Calculated properties

formula, space group, case, theory, electron work function [eV]
(011) orthorhombic Hf₂AlSi₂ surface, Immm, a half-occupied layer of Al termination above HfSi, DFT (r2SCAN), 4.17
Ni3O4, Fd-3m, "(311) surface, ending in Ni over 3 O", DFT (r2SCAN), 5.04
(0001) hexagonal Tb₂Co₂I surface, P6₃/mmc, Tb termination above Co, DFT (r2SCAN), 3.23
(100) monoclinic CeCoGa surface, C2/m, Ga termination above Ce, DFT (r2SCAN), 3.29
(0001) hexagonal ErSi₂ surface, P6/mmm, a half-occupied layer of Si termination above Er, DFT (r2SCAN), 4.82
(101) tetragonal YAuAl₃ surface, I4mm, Y termination above Al, DFT (r2SCAN), 2.83
(20-1) monoclinic TaTe₂ surface, C2/m, Te termination above Te and Te, r2SCAN+rVV10, 4.93
(01-12) rhombohedral Y₈P₃Te₄S surface, R-3m, 2 Y termination above PTe₂S, r2SCAN+rVV10, 2.83
(100) tetragonal Pd₅SnSi surface, P4/mmm, Pd₂Sn termination above Pd₃Si, DFT (r2SCAN), 4.24
ThAu2Ge2, I4/mmm, "(101) surface, ending in Th over Au", DFT (r2SCAN), 3.06
(10-11) rhombohedral Bi₆ZrO₁₂ surface, R-3, BiO termination above O, DFT (r2SCAN), 5.10
(110) monoclinic Nb₆O surface, C2/m, Nb termination above O, DFT (r2SCAN), 3.60
PdIn, Pm-3m, "(111) surface, ending in Pd over In", DFT (r2SCAN), 4.43
(001) tetragonal Sc₄MgRh₅ surface, P4/mmm, Mg termination above Rh, DFT (r2SCAN), 2.89
(100) tetragonal Sc₃Rh₅B₂ surface, P4/mbm, Rh termination above B, DFT (r2SCAN), 4.36
(0001) hexagonal NbCrSi surface, P-62m, Nb₃Si termination above Cr₃Si₂, DFT (r2SCAN), 3.81
(001) tetragonal LaPt₂In₇ surface, I4/mmm, 2 In termination above Pt, DFT (r2SCAN), 3.78
SrCaCuSi3, Fmmm, "(010) surface, ending in half a plane of SrCa over CuSi3", DFT (r2SCAN), 2.12
(001) tetragonal BaIrGe₃ surface, I4mm, a half-occupied layer of Ba termination above Ir, DFT (r2SCAN), 1.89
(010) orthorhombic NiSi₂P₃ surface, Imm2, SiP termination above NiP, DFT (r2SCAN), 5.60
(01-15) rhombohedral Ti₂CO surface, R3m, O termination above TiC, DFT (r2SCAN), 3.36
(10-12) trigonal Sc₃As₂S surface, P-3m1, Sc₃As₂S termination above Sc₃As₂S, DFT (r2SCAN), 3.41
MnFe6Ga, P-6m2, "(10-11) surface, ending in MnFe over FeGa", DFT (r2SCAN), 4.06
(001) orthorhombic W₃CoB₃ surface, Cmcm, Co termination above WB, DFT (r2SCAN), 4.58
(103) tetragonal Ba₃Bi₂O₇ surface, I4/mmm, "a half-occupied layer of O termination above BiO, O and Ba", DFT (r2SCAN), 4.50
(100) cubic Hf₃ZrBN₃ surface, Pm-3m, Hf₂BN termination above HfZrN₂, DFT (r2SCAN), 3.54
(20-1) monoclinic MnIr₂ surface, Cm, 3 Ir termination above Mn₂Ir, DFT (r2SCAN), 5.42
Zr2NbZn, P4/mmm, "(101) surface, ending in Zr over Zn", DFT (r2SCAN), 3.36
(101) tetragonal LaMgPdGe₂ surface, I-4m2, La termination above Pd, DFT (r2SCAN), 2.09
(001) orthorhombic NbV₂B₄ surface, Immm, V termination above B, DFT (r2SCAN), 3.78
(001) orthorhombic CaCo₂Ga₃ surface, Cmcm, a half-occupied layer of Co termination above CaGa₃, DFT (r2SCAN), 3.57
(010) orthorhombic Ca₂PdAuAl₄ surface, Amm2, Ca₂PdAuAl₄ termination above Ca₂PdAuAl₄, DFT (r2SCAN), 3.89